Computed values

According to AK13, Si7Sn (I-42m) has a theoretical minimum direct band gap of 1.564 eV.
At the DFT (PBEsol) level, MgLu₂GeO₆ (R3) shows a C33 of 159.2 GPa, a C44 of 78.36 GPa, a Poisson's ratio from the Hill-averaged bulk and shear moduli of 0.259, a longitudinal sound velocity v_l (polycrystalline) of 5.427 km/s, a S-wave velocity of the polycrystalline material of 3.094 km/s and a θ_D^el of 458.9 K.
According to PET-MAD-S 1.6 (machine-learned potential), the strontium arsenide Sr₃As₂ (P-3m1) (remark: doubtful: it relaxed to a cell whose proportions differ from the given one's by over 8%) has a C44 of 30.07 GPa, a Poisson's ratio from the Hill-averaged bulk and shear moduli of 0.291, a longitudinal sound velocity v_l (polycrystalline) of 3.532 km/s, a S-wave velocity of the polycrystalline material of 1.916 km/s and a θ_D^el of 197.1 K.
According to DFT (PBEsol), CaYSeS (R3m) has a density of states within about 0.2 eV of the Fermi energy of 0.342 states/eV per atom, an average band velocity magnitude at E_F of 6.363 10⁵ m/s, an arithmetic mean of the Voigt and Reuss shear moduli of 46.47 GPa, a VRH Young's modulus of 115.2 GPa, a C11 of 133.2 GPa and a C12 of 36.06 GPa.
According to DFT (r2SCAN), Cs₅H₃F₂ (C2/m) (under biaxial strain of +2.4% in the (001) plane, other dimensions fixed) has a static ε_r of 10.1.
At the HSE06+D3 level, YHSeS (Pm) shows an average Se nearest-neighbor distance of 2.112 Å and an average S nearest-neighbor distance of 2.050 Å.
At the PBEsol+DMFT level, Mg2HfTiO6 (R3) shows a largest local d moment surviving at long times in the paramagnet of 0.000 μB and a max. d-shell μ_inst of 1.170 μB.
At the DFT-LDA level, Al₂SeSBr₂ (P-1) (remark: doubtful: it relaxed to a cell whose proportions differ from the given one's by over 8%) shows an orientationally averaged effective hole mass (harmonic average) of 0.790 m₀, an arithmetic mean of the Voigt and Reuss shear moduli of 10.28 GPa, a VRH Young's modulus of 25.90 GPa and a Poisson's ratio from the Hill-averaged bulk and shear moduli of 0.259.
According to DFT (r2SCAN), the Nb-Pd compound Nb₂Pd (Fmmm) ((100) in-plane biaxial strain of +0.5%) has a unit-cell parameter a of 3.567 Å, a b lattice parameter of 4.320 Å, a cell length c of 13.11 Å, a mass density of 9.610 g/cc, an average nearest-neighbour interatomic distance of 2.783 Å and a d_min(Nb–first shell) of 2.783 Å.
According to SCAN+rVV10, the barium palladium telluride BaPdTe₂ (I-4m2) has a ΔH_f of -1.12 eV per atom.
At the r²SCAN+rVV10 level, ordered Bi₂Te₂Se₀.₅S₀.₅ (P2/m) (lattice fixed to that of Sn₄Te₄SeS) (remark: without LO-TO splitting) shows a highest-frequency Γ mode without LO–TO splitting of 195 cm⁻¹.
According to DFT (PBEsol), ordered AgAlSeTe₀.₅S₀.₅ (P1) (under an applied pressure of 6 GPa) has a wavenumber of the lowest-lying optical phonon at the Brillouin zone centre (negative if imaginary) of 14.13 cm⁻¹, a mean electronic dielectric constant ε_∞ of 8.116 and a long-wavelength index of refraction (isotropic average) of 2.849.